Computed values

crystal  space group  method  theoretical bandgap [eV]
YLaRu2Sn2  No. 99  HSE06  0.00